HSE06 run on rhombohedral Bi2Se2S(0001) slab in No. 166, top layer Se, then Bi, from the bulk band edges finished: electron affinity (EA) = 5.06 eV
HSE06 run on antifluorite magnesium germanide(110) slab, top layer a half-occupied layer of Mg2Ge, then Mg2Ge, from the bulk band edges finished: electron affinity (EA) = 3.36 eV
HSE06 run on Au2SnF8 in P-1, (1-11) surface, ending in F over F and AuF, from the bulk band edges finished: electron affinity (EA) = 6.55 eV
r2SCAN+U+rVV10 run on tetragonal cesium cobalt bromide Cs3CoBr5(110) slab in No. 140, top layer Cs, then 2 Br, from the bulk band edges finished: electron affinity (EA) = 2.76 eV
HSE06 run on cubic Ga4Sb3As(210) slab in No. 215, top layer Ga, then SbAs, from the bulk band edges finished: electron affinity (EA) = 4.22 eV
HSE06 run on Rh2O3(II)-type iron(III) oxide(101) slab, top layer O, then Fe, from the bulk band edges finished: electron affinity (EA) = 4.10 eV; vs experiment: Fe2O3 (α, R-3c): electron affinity 4.5 eV
HSE06 run on orthorhombic barium uranate(001) slab in No. 57, top layer O, then UO, from the bulk band edges finished: electron affinity (EA) = 2.37 eV
HSE06 run on monoclinic Ag2VO(P2O7) in No. 14, (100) facet, top layer O (out of AgO), then Ag (out of AgO) and OP, from the bulk band edges finished: electron affinity (EA) = 4.28 eV
r2SCAN+U run on monoclinic yttrium titanium vanadium oxide Y2TiVO6(111) slab in No. 14, top layer 3 O, then O, from the bulk band edges finished: electron affinity (EA) = 2.98 eV
r2SCAN+rVV10 run on Cd3BeSe4 in P-43m, (110) surface, ending in CdBeSe2 over Se, from the bulk band edges finished: electron affinity (EA) = 4.52 eV
HSE06 run on trigonal calcium magnesium copper arsenide Ca3Mg2Cu2As4(0001) slab in No. 164, top layer Mg, then As, from the bulk band edges finished: electron affinity (EA) = 1.79 eV
r²SCAN run on tetragonal barium magnesium fluoride BaMg2F6(100) slab in No. 123, top layer a half-occupied layer of BaF2, then Mg2F4, from the bulk band edges finished: electron affinity (EA) = -0.23 eV